Computed values

MoWTe2Se2, nanosheet; r²SCAN; enthalpy of mixing from the two-dimensional end members WMoTe4 and WMoSe4 of the same structure type -40.19 meV per atom
FeZr2(101) surface (I4/mcm, tetragonal), d_slab = 10.4 Å; GGA-PBEsol; specific surface energy 2.04 J/m²